Calculated properties

When the reaction Sn-O-H* + InMe3 → Sn-O-InMe2* + CH4 (next cycle's ligand exchange; following O-H* + SnCl4 → O-SnCl3* + HCl and then O-SnCl3* + H2O → O-SnCl2(OH)* + HCl and then O-SnCl2(OH)* + H2O → O-SnCl(OH)2* + HCl and then O-SnCl(OH)2* + H2O → O-Sn(OH)3* + HCl; the grafted Sn is bonded to one O and one OH of the surface) on α-cristobalite SiO<sub>2</sub>(101) with a single-silanol surface concentration of 4.9 × 10¹⁴ cm⁻² (1.63 nm² surface cell) is calculated with r²SCAN+rVV10 (remark: other bonds change too; the starting surface has a lower form), the TS bond length of the new H-C bond is 1.42 Å, the TS bond length of the new In-O bond is 3.24 Å, the saddle-point distance R(O···H) of the bond broken in the reaction is 1.22 Å, the saddle-point distance R(In···C) of the bond broken in the reaction is 2.40 Å and the lower limit on ν<sub>i</sub> of the TS imaginary mode is 1050 cm⁻¹.